(11-20)-oriented AlIn2Sb2As surface (P3m1, #156), 6.6 Å film; PBE; theoretical band gap: 0.19 eV
M'-YTaO4 (P2/c), neutral Y vacancy, 24-atom cell; PBE; mean outward shift of the defect site's first shell of neighbours: 0.162 Å; largest shift of a host atom: 0.292 Å